First-principles data

formula; space group; method; unscreened plasma frequency [eV]; rms Fermi velocity ⟨v_F²⟩^(1/2) [×10⁵ m/s]; ρ·λ [×10⁻¹⁶ Ω m²]; ω_p,min [eV]; maximum plasma frequency [eV]; resistivity × MFP along the best axis [×10⁻¹⁶ Ω m²]
Ba₅In₂Al₃Sn; P6̄m2, #187; r2SCAN meta-GGA; 2.23; 4.57; 49.5; 1.98; 2.34; 45.4
CoZnSn; Cmcm, #63; r2SCAN meta-GGA; 1.80; 3.00; 48.1; 1.66; 1.96; 43.7
La₂MgIr₂; Immm, #71; r2SCAN meta-GGA; 3.83; 4.52; 16.3; 3.64; 4.12; 13.0
MgAg₃Sn₂; Cmcm, #63; r2SCAN meta-GGA; 5.41; 8.59; 15.3; 4.96; 5.79; 13.4